Computed values

Compound & Symmetry & System & Theory & Remark & Solute–vacancy binding energy (positive = attractive) [eV] \\
\hline
Nb2N & P-31m & vacancy-assisted Rh migration, substitutional on the Nb site, paired with V_Nb & optB86b-vdW on r²SCAN geometries & not checked against measurements & 0.49 \\